Simulation summary

amorphous SiO₂ with 4.1 OH/nm², reaction Ru(tmm)(CO)3 → Ru(tmm)(CO)2* + CO (Ru(tmm)(CO)3 = tricarbonyl(trimethylenemethane)ruthenium) at a full inhibitor layer of pivalic acid (bound by tBuCOOH + OH* → C5H9O2* + H2O; 2.8 per nm²), surface cell area 1.45 nm², p = 10 Pa by transition-state theory on optB88-vdW//r2SCAN+rVV10 (remark: not checked against measurements; one patch of a glass that a learned potential made; the slab has a lower form; with estimated vibrations) → lg(r_net / s⁻¹) per site, competing pathways excluded, T = 150 °C -21.9, lg(r_net / s⁻¹) per site, competing pathways excluded, T = 250 °C -18.0, lg(r_net / s⁻¹) per site, competing pathways excluded, T = 350 °C -15.4
otherwise H-covered Si(110), reaction SiH2Cl* → SiH* + HCl(g) (elimination from an adsorbed fragment; the group's Cl leaves with one of its own H atoms) at two bonded surface atoms (Si-SiH2Cl and Si-H), 1.25 nm² cell by rev-vdW-DF2//r2SCAN+rVV10 (remark: not checked against measurements) → reaction energy to the separated products 2.73 eV, ΔE_r to the adsorbed product state, prior to desorption 2.46 eV, energy required to desorb the gaseous product 0.27 eV